First-principles data

With RPBE, we obtain for the antiperovskite Ni₃InN (111) surface (slab: large) an E_ads(H) from RPBE of -1.15 eV.
With RPBE, we obtain for the Ag1 B4 Mo4 Sb1 (010) surface (P222₁) an E_ads(H) from RPBE of 0.58 eV.
With RPBE, we obtain for Ag1 Mg2 Rh1 Sb2 (I4̄2d) an E_ads(H) from RPBE of -0.17 eV.
Calculations on the (110) surface of ScMgPt2 (Fm-3m) with RPBE yield an E_ads(H) from RPBE of -0.28 eV, an adsorption energy of CO calculated with the RPBE functional of -0.87 eV and a difference in adsorption energy (H minus CO) calculated with the RPBE functional of 0.58 eV.
With RPBE, we obtain for C1 N1 Zr2 (I4₁/amd) an E_ads(H) from RPBE of 0.10 eV.
With RPBE, we obtain for the Au5 Be10 Rh7 (001) surface (Amm2) an E_ads(H) from RPBE of 0.10 eV.
With RPBE, we obtain for Cu6GaGe (P-6m2) an E_ads(H) from RPBE of -0.10 eV, an E_ads(S) from RPBE of -0.79 eV and a DFT-RPBE ΔΔE_ads(H − S) of 0.69 eV.
With RPBE, we obtain for the ThCr2Si2-type SrPd₂Sb₂ (001) surface (I4/mmm) an E_ads(H) from RPBE of 0.13 eV, an adsorption energy of CO calculated with the RPBE functional of -0.49 eV and a difference in adsorption energy (H minus CO) calculated with the RPBE functional of 0.62 eV.
Calculations on the As8 Co1 Fe2 Ni1 (001) surface (P1̄) (slab: large) with RPBE yield an E_ads(H) from RPBE of -0.02 eV, an E_ads(O) from RPBE of 1.08 eV and a DFT-RPBE ΔΔE_ads(H − O) of -1.10 eV.
Calculations on the Ac1 K1 O4 Si1 (210) surface (Pnma) with RPBE yield an E_ads(H) from RPBE of 1.03 eV.
Calculations on the Ru9 Sb8 Zn7 (311) surface (Fm3̄m) with RPBE yield an E_ads(H) from RPBE of -0.65 eV, an E_ads(S) from RPBE of -2.26 eV and a DFT-RPBE ΔΔE_ads(H − S) of 1.60 eV.
With RPBE, we obtain for the Co3 Ge5 Pr2 (010) surface (Ibam) an E_ads(H) from RPBE of 0.00 eV.